Task: estimate the MS2 result for Ga2ZnZr (space group No. 123) (pressure: 1.5 GPa).
Answer: electronic DOS in a window of about ±0.2 eV centered on the Fermi energy 0.238 states/eV per atom and Fermi-surface average of vF 9.253 10⁵ m/s

Q: What does DFT (PBEsol) give for IrCuSn4 (space group P4/mmm)?
A: The electronic DOS in a window of about ±0.2 eV centered on the Fermi energy is 0.361 states/eV per atom, the direction-averaged ωp is 5.162 eV, the Drude plasma frequency for light polarized in the basal plane is 4.882 eV, the orientationally averaged ρλ figure of merit is 15.76 10⁻¹⁶ Ω m², the ρλ perpendicular to the c-axis is 17.70 10⁻¹⁶ Ω m² and the ρλ figure of merit for c-axis transport is 12.93 10⁻¹⁶ Ω m².